First-principles data

Crystal	Symmetry	Functional	Result
K$_2$BaBr$_4$	#122	HSE06	calculated smallest direct band-gap energy E$_g$,dir 5.73 eV
delafossite AgScO$_2$	#166	HSE06	calculated smallest direct band-gap energy E$_g$,dir 4.16 eV; mass per unit volume 5.54 g/cm3